Y6Si2Te3S (C2/m) was studied in r2SCAN+rVV10, where its CIELAB lightness equals 64, its CIE 1976 a* coordinate equals 3, its yellowness (b*) equals 3 and its CIELAB chroma equals 4.

LaCu4 (I-4m2) was studied in DFT (r2SCAN), where its CIELAB lightness equals 79, its CIE 1976 a* coordinate equals 6, its yellowness (b*) equals 5 and its CIELAB chroma equals 8.